Within optB88-vdW, Au3PdIn2 (P3m1) (remark: doubtful: it includes the strain energy of another functional's geometry) is found to have a heat of formation of -0.03 eV/atom.